(100) Au1 Co2 Zr2 surface (P4/mbm, no. 127), 6.9 Å thick film by PBEsol → work function 3.66 eV
(100) Se3 Si1 Y4 surface (I4/mmm, no. 139), 11.4 Å thick film by r2SCAN (remark: doubtful) → work function 2.77 eV
(112̄0) Ag1 Al1 Zr1 surface (P6₃/mmc, no. 194), 4.5 Å thick film by MS0 → work function 4.25 eV
(112̄0) Co1 La2 Si1 surface (R3m, no. 160), 4.0 Å thick film by MVS → work function 3.03 eV
BaPtNiAl5 (Imm2), (010) surface, 14.4 Å film by r2SCAN+rVV10 → work function 3.46 eV
TiIr (Cmcm), (010) surface, 12.2 Å film by PBEsol → work function 4.49 eV
(100) Mn2 Pu1 Si2 surface (I4/mmm, no. 139), 5.7 Å thick film by LDA (remark: doubtful) → work function 4.13 eV
(110) Mo1 Ti1 V2 surface (F4̄3m, no. 216), 8.6 Å thick film by HSE06 → work function 4.71 eV
Mo4 Nb1 S1 Se9 (Cm, no. 8), two-dimensional (2D) nanosheet, 2L by HSE12s (remark: doubtful) → work function 5.82 eV
(110) Fe1 Pd1 Rh1 surface (P4/nmm, no. 129), 3.8 Å thick film by HSE12 (remark: doubtful) → work function 4.42 eV
pyrite PdN2 (Pa-3), (001) surface, 7.3 Å film by vdW-DF-C09 (remark: doubtful) → work function 4.35 eV
ordered Hf₀.₅Ti₀.₅Ni, (112̄0)-oriented film, with a thickness of about 8 Å, orientation given in the ordered crystal's own axes by optPBE-vdW → work function 4.06 eV
(112̄0) Bi1 Sb1 Sn1 Zn1 surface (R3m, no. 160), 6.8 Å thick film by LDA → work function 4.86 eV
Sc2Pd2Ge (C2/c), (100) surface, 8.5 Å film by r2SCAN → work function 3.18 eV
(101̄0) Ga1 O3 V1 surface (P6₃/mmc, no. 194), 5.5 Å thick film by PBEsol → work function 4.42 eV
Pt3In (I4/mmm), (100) surface, 4.1 Å film by PBEsol → work function 5.00 eV
Ge1 Rh1 Te3, neutral Rh-on-Te antisite (RhTe) in a sheet, periodic cell with 30 atoms by r2SCAN (remark: doubtful: a missing or small moment may come from starting with too little spin, or none) → work function 5.22 eV
Cu3Si (P63/mmc), (0001) surface, 8.1 Å film by r2SCAN (remark: doubtful) → work function 4.81 eV
β-MoB (Cmcm), (100) surface, 4.7 Å film by HSE06 → work function 4.21 eV
Au2AgAl (P4/mmm), (110) surface, 6.6 Å film by r2SCAN → work function 4.59 eV
(110) Hf1 Pd1 Zn2 surface (F4̄3m, no. 216), 6.7 Å thick film by r2SCAN → work function 4.15 eV
(001) Ir2 Rh1 surface (Immm, no. 71), 8.1 Å thick film by r2SCAN → work function 4.79 eV
(001) Co5 Mn6 Ni1 surface (Immm, no. 71), 12.0 Å thick film by r2SCAN+rVV10 → work function 4.47 eV
(100) Ga1 Rh1 Ru1 Ta1 surface (I4̄m2, no. 119), 8.2 Å thick film by AM05 → work function 4.29 eV
(100) Cd2 Ge2 Sr1 surface (I4/mmm, no. 139), 8.9 Å thick film by r2SCAN+SOC → work function 3.39 eV
(001) Mg1 Sc1 Zr1 surface (P4/nmm, no. 129), 13.4 Å thick film by PBEsol → work function 3.63 eV
(001) Ta3 W4 surface (I4/mmm, no. 139), 11.3 Å thick film by r2SCAN → work function 4.14 eV
(010) Sn1 Y2 Zn1 surface (P2₁/m, no. 11), 6.3 Å thick film by HSE06 → work function 3.47 eV
(010) Al2 Ir2 Ni1 Zn1 Zr3 surface (Amm2, no. 38), 12.2 Å thick film by r2SCAN → work function 4.07 eV
(101) Al4 Au1 Sc5 surface (P4/mmm, no. 123), 9.9 Å thick film by BEEF-vdW → work function 3.78 eV
barium, (0001)-oriented film, with a thickness of about 14 Å by vdW-DF-cx → work function 0.61 eV
Ca1 Sc1 Se2, (100)-oriented film, film thickness ~8 Å, {110}-oriented with respect to the parent cubic axes by HSE06 (remark: doubtful: this k-mesh is coarse for a metal) → work function 2.69 eV